DFT results

r2SCAN gives La2Ni3As (space group Fmmm) a states at the Fermi level of 0.52 per eV per atom. r2SCAN predicts that K2MoI4O14 (space group C2/c) has an energy above hull of 0.0 meV/atom, a cohesive energy of 3.46 eV/atom, a density of 4.40 g/cm³ and a formation energy with spin-orbit coupling of -0.963 eV/atom.